DFT results

PET-MAD-S 1.6 (machine-learned potential) predicts that ReMo3S5TeSe2 [Pm, No. 6] (remark: doubtful: it includes the strain energy of another functional's geometry) has a ΔH_mix relative to Mo3ReS5Se3 (Pm) and Mo3ReS5Te3 (Pm) of 1.281 meV atom⁻¹.